Simulation summary

At the HSE06 level, Sr3YNi2O8 (Amm2) shows a largest magnitude of the magnetisation integrated over one Ni-centred atomic sphere of 0.94 μB and a largest magnitude of the magnetisation integrated over one O-centred atomic sphere of 0.16 μB. According to HSE06, Ga2VMoO6 (C2/c) has a largest magnitude of the magnetisation integrated over one Mo-centred atomic sphere of 1.75 μB and a largest magnitude of the magnetisation integrated over one V-centred atomic sphere of 1.51 μB. According to HSE06, RbSrMoF6 (Imma) has a largest magnitude of the magnetisation integrated over one Mo-centred atomic sphere of 1.71 μB. According to HSE06, VSiF6 (R-3) has a largest magnitude of the magnetisation integrated over one V-centred atomic sphere of 2.32 μB. According to HSE06, NaAgFeBr5 (C2/c) has a largest magnitude of the magnetisation integrated over one Fe-centred atomic sphere of 3.91 μB and a largest magnitude of the magnetisation integrated over one Br-centred atomic sphere of 0.13 μB. Measurements on NiFe2O4 (inverse spinel, Fd-3m) find an ordered moment of 4.73 μB (for Fe, octahedral B site, neutron diffraction) and an ordered moment of 2.22 μB (for Ni, octahedral B site, neutron diffraction). According to HSE06, inverse spinel NiFe2O4 (P4_122) has a largest magnitude of the magnetisation integrated over one Fe-centred atomic sphere of 3.99 μB and a largest magnitude of the magnetisation integrated over one Ni-centred atomic sphere of 1.67 μB. According to HSE06, AgVF5 (C2/c) has a largest magnitude of the magnetisation integrated over one V-centred atomic sphere of 0.77 μB. At the HSE06 level, CuPdF4 (P2_1/c) shows a largest magnitude of the magnetisation integrated over one Cu-centred atomic sphere of 0.81 μB.